Computed values

PBE0@PBE gives rhombohedral GeSe (No. 160) a theoretical largest energy gap near the Fermi level of 1.069 eV and a theoretical gap between the highest occupied and lowest unoccupied levels of 1.069 eV. As measured, GeSe (orthorhombic, Pnma) has a band gap of 1.16 eV. DFT (PBE) gives Bi substituting for Ge (site 4 of 5) in SiGe (Cm) (4% Bi) a theoretical largest energy gap near the Fermi level of 0.341 eV and a theoretical gap between the highest occupied and lowest unoccupied levels of 0.000 eV. In experiments on Si0.5Ge0.5 (alloy, amorphous), the optical gap is 1.43 eV (film, hydrogenated a-Si,Ge:H, about 50 at.% Ge, magnetron sputtered, Tauc plot).